Calculated properties

| Compound | Case | Theory | Remark | Log10 of the net rate per site in s⁻¹, ignoring competing reactions (150 °C) | Log10 of the net rate per site in s⁻¹, ignoring competing reactions (250 °C) | Log10 of the net rate per site in s⁻¹, ignoring competing reactions (350 °C) |
|---|---|---|---|---|---|---|
| amorphous SiO₂ film surface with an areal OH density of 4.1/nm² | reaction [CH3O3S]* + HfCp(NMe2)3 → NMe2* + [CH3O3S]Hf(C5H5)(NMe2)2 (HfCp(NMe2)3 = (cyclopentadienyl)tris(dimethylamido)hafnium) at a full inhibitor layer of methanesulfonic acid (bound by MeSO3H + OH* → CH3SO3* + H2O; 3.4 per nm²), 10 Pa gas pressure, 1.45 nm² cell | transition-state theory on rev-vdW-DF2//r²SCAN+rVV10 | not checked against measurements; an unconfirmed saddle; one patch of a glass that a learned potential made; the slab has a lower form; with estimated vibrations | -16.4 | -14.3 | -12.8 |